Simulation summary

We ran r2SCAN+rVV10 on BaCaCl2F2 (P4mm, No. 99) and found that its density is 3.98 g/cm³, its energy above competing phases is 61 meV/atom and its cohesive energy is 5.07 eV/atom. We ran r²SCAN on Ca3SiO (Pnma, No. 62) and found that its formation energy is -1.64 eV per atom. When U4Be2C3 (R-3m, No. 166) is calculated with r²SCAN (remark: the magnetic order is undecided), the net magnetic moment is 0.17 μB per atom. When CsMoCl3 (C2/c, No. 15) is calculated with r2SCAN+U+rVV10, the net magnetic moment is 0.00 μB per atom. We ran r2SCAN+rVV10 on cubic CsPbBr3 (Pm-3m) and found that its density is 4.73 g/cm³, its energy above competing phases is 36 meV/atom and its cohesive energy is 3.12 eV/atom. In the lab, CsPbBr3 (orthorhombic, Pnma) shows a density of 4.87 g/cm³ (300 K). We ran r²SCAN on BaNd2ZnO5 (I4/mcm, No. 140) (remark: 4f moments left out) and found that its net magnetic moment is 0.00 μB per atom. We ran r²SCAN on Os2TaGa (Fm-3m, No. 225) and found that its density is 17.59 g/cm³, its cohesive energy is 7.15 eV/atom and its states at Fermi level is 0.04 per eV per atom. When Nb5Au2Si (I4/mcm) is calculated with GGA-PBE, the net magnetic moment is 0.00 μB per atom.